Simulation summary

| formula | symmetry | case | functional | remark | result |
|---|---|---|---|---|---|
| hexagonal La2O3 | P-3m1 | Hf on La's site next to Y on La's site, in its lowest form at each charge | DD-r²SCAN | not checked against measurements | lowest principal value of the elastic dipole (positive if it expands the crystal) (charge +1, Fermi level at the valence band top) -15.2 eV; middle principal value of the elastic dipole (positive if it expands the crystal) (charge +1, Fermi level at the valence band top) -13.8 eV; highest principal value of the elastic dipole (positive if it expands the crystal) (charge +1, Fermi level at the valence band top) -4.0 eV |
| baddeleyite-type HfO2 | - | tin-sulfur pair (Sn_Hf–S_O), ground-state structure at each charge state q | DD-r²SCAN | not checked against measurements | lowest principal value of the elastic dipole (positive if it expands the crystal) (charge 0) 1.1 eV; middle principal value of the elastic dipole (positive if it expands the crystal) (charge 0) 17.0 eV; highest principal value of the elastic dipole (positive if it expands the crystal) (charge 0) 20.4 eV |
| zinc-blende GaAs | F-43m | hydrogen-selenium pair (H_i–Se_As), ground-state structure at each charge state q | DD-r²SCAN | - | lowest principal value of the elastic dipole (positive if it expands the crystal) (charge 0) 2.8 eV; middle principal value of the elastic dipole (positive if it expands the crystal) (charge 0) 2.8 eV; highest principal value of the elastic dipole (positive if it expands the crystal) (charge 0) 4.9 eV |
| Si2N2O | Cmc21 | C on N's site next to C on N's site, in its lowest form at each charge | DD-r²SCAN | the supercell may bias an open shell's anisotropy; not checked against measurements | lowest principal value of the elastic dipole (positive if it expands the crystal) (charge 0) 5.5 eV; middle principal value of the elastic dipole (positive if it expands the crystal) (charge 0) 7.3 eV; highest principal value of the elastic dipole (positive if it expands the crystal) (charge 0) 12.7 eV |
| zinc-blende ZnSe | F-43m | vacancy-indium pair (Vac_Se–In_Zn), ground-state structure at each charge state q | DFT (r2SCAN) | not checked against measurements | lowest principal value of the elastic dipole (positive if it expands the crystal) (charge +1, Fermi level at the valence band top) 0.6 eV; middle principal value of the elastic dipole (positive if it expands the crystal) (charge +1, Fermi level at the valence band top) 3.3 eV; highest principal value of the elastic dipole (positive if it expands the crystal) (charge +1, Fermi level at the valence band top) 3.3 eV |
| diamond cubic Si | - | tellurium-sulfur pair (Te_Si–S_Si), ground-state structure at each charge state q | DD-r²SCAN | - | lowest principal value of the elastic dipole (positive if it expands the crystal) (charge +2, Fermi level at the valence band top) 3.4 eV; middle principal value of the elastic dipole (positive if it expands the crystal) (charge +2, Fermi level at the valence band top) 3.4 eV; highest principal value of the elastic dipole (positive if it expands the crystal) (charge +2, Fermi level at the valence band top) 18.1 eV |
| monoclinic Ga2O3 | - | titanium-beryllium pair (Ti_Ga–Be_Ga), ground-state structure at each charge state q | DD-r²SCAN | the supercell may bias an open shell's anisotropy; not checked against measurements | lowest principal value of the elastic dipole (positive if it expands the crystal) (charge +1, Fermi level at the valence band top) -7.9 eV; middle principal value of the elastic dipole (positive if it expands the crystal) (charge +1, Fermi level at the valence band top) -7.0 eV; highest principal value of the elastic dipole (positive if it expands the crystal) (charge +1, Fermi level at the valence band top) -2.3 eV |
| alpha-Al2O3 | R-3c | Ge on Al's site next to Y on Al's site, in its lowest form at each charge | hybrid DFT (HSE06) | not checked against measurements | lowest principal value of the elastic dipole (positive if it expands the crystal) (charge -1, Fermi level at the valence band top) 19.7 eV; middle principal value of the elastic dipole (positive if it expands the crystal) (charge -1, Fermi level at the valence band top) 49.3 eV; highest principal value of the elastic dipole (positive if it expands the crystal) (charge -1, Fermi level at the valence band top) 51.2 eV |
| C | Fd-3m | silicon-beryllium pair (Si_C–Be_C), ground-state structure at each charge state q | hybrid DFT (HSE06) | the pair may not be bound | lowest principal value of the elastic dipole (positive if it expands the crystal) (charge -2, Fermi level at the valence band top) 34.9 eV; middle principal value of the elastic dipole (positive if it expands the crystal) (charge -2, Fermi level at the valence band top) 37.6 eV; highest principal value of the elastic dipole (positive if it expands the crystal) (charge -2, Fermi level at the valence band top) 37.6 eV |
| HfSiO4 | I41/amd | B on Si's site next to F on O's site, in its lowest form at each charge | DFT (r2SCAN) | the pair may not be bound; not checked against measurements | lowest principal value of the elastic dipole (positive if it expands the crystal) (charge -2, Fermi level at the valence band top) -2.5 eV; middle principal value of the elastic dipole (positive if it expands the crystal) (charge -2, Fermi level at the valence band top) 0.6 eV; highest principal value of the elastic dipole (positive if it expands the crystal) (charge -2, Fermi level at the valence band top) 7.4 eV |
| zinc-blende GaP | F-43m | silver at the gallium position, ground-state structure at each charge state q | DFT (r2SCAN) | not checked against measurements | lowest principal value of the elastic dipole (positive if it expands the crystal) (charge -1, Fermi level at the valence band top) -1.4 eV; middle principal value of the elastic dipole (positive if it expands the crystal) (charge -1, Fermi level at the valence band top) 4.0 eV; highest principal value of the elastic dipole (positive if it expands the crystal) (charge -1, Fermi level at the valence band top) 4.0 eV |
| tetragonal rutile SnO2 | - | gold at the tin position, ground-state structure at each charge state q | DD-r²SCAN | the spin is unsure; the supercell may bias an open shell's anisotropy; not checked against measurements | lowest principal value of the elastic dipole (positive if it expands the crystal) (charge -1, Fermi level at the valence band top) 5.7 eV; middle principal value of the elastic dipole (positive if it expands the crystal) (charge -1, Fermi level at the valence band top) 8.3 eV; highest principal value of the elastic dipole (positive if it expands the crystal) (charge -1, Fermi level at the valence band top) 9.2 eV |